crystal	system	functional	HOMO energy at 0.25 Å [eV]	HOMO energy at 0.3 Å [eV]	HOMO energy at 0.35 Å [eV]	HOMO energy at 0.4 Å [eV]	HOMO energy at 0.45 Å [eV]	HOMO energy at 0.5 Å [eV]
an isolated pair of neutral Ni and Mo atoms	lowest electronic state found	scalar-relativistic r2SCAN	-2.86	-4.59	-3.82	-3.74	-3.96	-4.19